Calculated properties

Formula  Symmetry  Method  Remark  Result
Li₂MgBi  Fm3̄m  r²SCAN  -  ρ 4.93 g/cc; E_hull (compound itself excluded from the hull) 165 meV atom⁻¹; cohesive energy per atom 2.14 eV/atom; density of states at the Fermi level 0.32 per eV per atom
Cs₄Sn₇Sb₁₂  P4̄3n  r2SCAN+rVV10  -  average volume per atom 34.3 Å^3/atom
bismuth zinc titanate (Bi₂ZnTiO₆)  R3  HSE  -  computed E_g 4.09 eV
SrCuSeF  P4/nmm  r²SCAN  -  ε_∞ 5.33; lowest optical phonon frequency at Γ 41 cm⁻¹; highest zone-centre vibrational frequency including the LO shift 381 cm⁻¹
LiPd₃H₂  Cmmm  GGA-PBEsol  -  electron-phonon resistivity at 300 K 13.0 uOhm cm
NaRuO2  C2/m  r²SCAN  -  highest magnetic moment on any atom 0.65 Bohr magnetons; magnitude of the spin polarisation P at the Fermi energy 100 %
K₂Li₂Be₃F₁₀  P2₁2₁2  r2SCAN+rVV10  without LO-TO splitting  highest phonon wavenumber at q = 0 (without LO–TO splitting) 965 cm⁻¹
KBiTeS  R3m  vdW-DF3-opt2  -  average volume per atom 31.2 Å^3/atom